DFT results

[EAM (force field)] tetragonal PdNiAu6 (No. 139), -2% (001) biaxial strain: volume = 15.9 Å3/atom